Computed values

monoclinic V₂O₃, V 2p3/2 photoelectron line / DFT-HSE06 / core-level-to-VBM binding energy difference: 511.16 eV
Ag₂ZnSiO₄ [Pc], Si 2p3/2 photoelectron line / DFT-HSE06 / core-level-to-VBM binding energy difference: 98.80 eV
cubic GeTe [Fm3̄m], Te 3d5/2 photoelectron line / DFT-HSE06 / core-level-to-VBM binding energy difference: 569.58 eV
Sr2Ge3O8 [C2/m], O 1s core level / DFT-HSE06 / core-level-to-VBM binding energy difference: 526.81 eV